Simulation summary

Zr4V2C3N3 (P3m1) | r²SCAN+rVV10 (remark: doubtful) | density of electronic states g(E) within roughly 0.4 eV on either side of the Fermi level: 0.402 states/eV per atom | spin polarisation near the Fermi level: 17.58 % | maximum spin magnetic moment on a single atom: 1.563 μB
SrTl2O2 (R-3m), Hg dopant on a Tl site, 1 of 14 replaced | HSE06+D3(BJ) | ΔE_sub: 1.40 eV